vdW-DF2 gives the (10-10) surface of Sc3NiAl3Si2 (P-62m, hexagonal) (11.3 Å film) (remark: doubtful: it includes the strain energy of another functional's geometry) a surface energy per unit area of 1.03 J/m2.
PBEsol predicts that the (1 1 0) surface of RhAl8 (I4/mmm, tetragonal) (11.9 Å film) has a surface energy per unit area of 1.16 J/m2.
r2SCAN+SOC predicts that the (0 0 1) surface of BaZnSn2 (Cmcm, orthorhombic) (4.7 Å film) (remark: doubtful: it includes the strain energy of another functional's geometry) has a surface energy per unit area of 0.61 J/m2.
HSE06 gives the (100) surface of CaRu2C2 (I4/mmm) (7.5 Å film) (remark: doubtful: it includes the strain energy of another functional's geometry) a surface energy per unit area of 1.38 J/m2.
WC predicts that the (0001) surface of MgPd3Au3 (P63/m, hexagonal) (9.3 Å film) (remark: doubtful: it includes the strain energy of another functional's geometry) has a surface energy per unit area of 1.37 J/m2.
HSE06 gives the (0 0 1) surface of Fe2Ir (Cmcm, orthorhombic) (4.0 Å film) (remark: not the ground state; doubtful: it includes the strain energy of another functional's geometry) a surface energy per unit area of 1.25 J/m2.
HSE06 predicts that the (11-20) surface of Au3Sb2 (P-3m1, trigonal) (9.9 Å film) (remark: doubtful: it includes the strain energy of another functional's geometry) has a surface energy per unit area of 0.43 J/m2.
PBEsol predicts that the (110) surface of NbMo2Pt (Ama2) (8.2 Å film) has a surface energy per unit area of 2.82 J/m2.
SevenNet-0 (machine-learned potential) predicts that the (10-10) surface of Mg3N2 (P63/mmc, hexagonal) (12.0 Å film) has a surface energy per unit area of 1.11 J/m2.
HSE06 gives the (1 0 0) surface of Mg4Pt2Ga3 (C2/m, monoclinic) (13.6 Å film) (remark: doubtful: it includes the strain energy of another functional's geometry) a surface energy per unit area of 0.96 J/m2.
r2SCAN+SOC predicts that the (0001) surface of TaZn3 (P63/mmc, hexagonal) (6.7 Å film) has a surface energy per unit area of 1.95 J/m2.
HSEsol predicts that the (11-20) surface of ScCu4P2 (R-3m, rhombohedral) (3.9 Å film) (remark: doubtful: it includes the strain energy of another functional's geometry) has a surface energy per unit area of 1.20 J/m2.
PET-OMat-S (machine-learned potential) predicts that the (0 1 0) surface of Zr2CoSi2 (C2/m, monoclinic) (5.8 Å film) has a surface energy per unit area of 2.20 J/m2.
r²SCAN gives the (1 0 0) surface of FrK2CrO4 (I-42m, tetragonal) (12.7 Å film) a surface energy per unit area of 0.36 J/m2.
optB88-vdW predicts that the (1 1 0) surface of Pd3Cu2 (P4/mmm, tetragonal) (7.7 Å film) (remark: doubtful: it includes the strain energy of another functional's geometry) has a surface energy per unit area of 1.79 J/m2.
MACE-MPA-0 (machine-learned potential) gives the (0 1 0) surface of La2Ru2Ga2C (C2/m, monoclinic) (10.6 Å film) a surface energy per unit area of 1.26 J/m2.
LDA gives the (010) surface of Hg3STe2 (Cmc21) (3.8 Å film) (remark: doubtful: it includes the strain energy of another functional's geometry) a surface energy per unit area of 0.22 J/m2.
PBEsol predicts that the (1 0 0) surface of CrTiCN (P4mm, tetragonal) (10.3 Å film) has a surface energy per unit area of 2.69 J/m2.
PET-OMat-S (machine-learned potential) predicts that the (1 1 0) surface of NiAg8 (I4/mmm, tetragonal) (18.0 Å film) has a surface energy per unit area of 0.79 J/m2.
WC predicts that the (11-20) surface of Ti2PtCuAl2 (P-6m2, hexagonal) (8.7 Å film) (remark: doubtful: it includes the strain energy of another functional's geometry) has a surface energy per unit area of 1.93 J/m2.
r2SCAN+SOC predicts that the (1 0 0) surface of NbPt3 (Pmmn, orthorhombic) (9.1 Å film) has a surface energy per unit area of 1.98 J/m2.
SevenNet-l3i5 (machine-learned potential) gives the (1 0 0) surface of K2NiF4-type Sr2RuO4 (7.7 Å film) a surface energy per unit area of 0.85 J/m2.
r²SCAN gives the (110) surface of TiHfCN (P4/mmm) (11.0 Å film) a surface energy per unit area of 1.64 J/m2.
PBEsol gives the (1 1 0) surface of ordered Cd0.5Zn0.5S (I-42d, tetragonal) (6.0 Å film) a surface energy per unit area of 0.50 J/m2.